DFT results

- Rb2MgCdBi2 [P-4m2]: r²SCAN+rVV10 enthalpy of formation -0.52 eV/atom
- MgHfPd2 [Fm-3m]: r2SCAN enthalpy of formation -0.71 eV/atom